{"compound": "cubic AlCrFe₂(110)", "space_group": "Fm3̄m", "system": "slab: large", "method": "learned potential, on a structure that it relaxed and DFT didn't", "E_ads(N) from an ML potential on its own relaxed geometry without DFT relaxation [eV]": -1.45, "E_ads(O) from an ML potential on its own relaxed geometry without DFT relaxation [eV]": -1.18, "E_ads(N) − E_ads(O) from an MLIP (MLIP-relaxed structure, no DFT relaxation) [eV]": -0.274}